DFT results

When the point defect Ga(N) in GaN (charge 0, spin 1, about C3v symmetry, nucleus: Ga with 4 Ga at 2.22 to 2.31 Å, part of the defect and with the most spin) is calculated with r2SCAN on HSE06 geometries (remark: the isotropic part lacks core polarization; in a test radical the isotropic part was over 25% off the all-electron value), the Fermi contact term for ⁶⁹Ga is -95.8 MHz and the Ga-69 dipolar hyperfine constant A_dip (A∥ = A_iso + 2A_dip) is -69.3 MHz.